Calculations on a Zn atom (bonded to 4 O; 2.71 Å from the defect) at an O vacancy holding two H (charge +2; as one H on metal and a hydroxyl; the missing O was bonded to 3 In and 1 Zn; nearest metals In at 2.1 Å, In at 2.1 Å, Zn at 2.5 Å, In at 2.6 Å and Zn at 3.2 Å) in amorphous In-Ga-Zn-O (In:Ga:Zn = 2:1:3) with r2SCAN (remark: such values missed their lab check; a learned potential made the glass) yield a quadrupole coupling C_Q of ⁶⁷Zn of 26.7 MHz and a field-gradient asymmetry η of 0.64.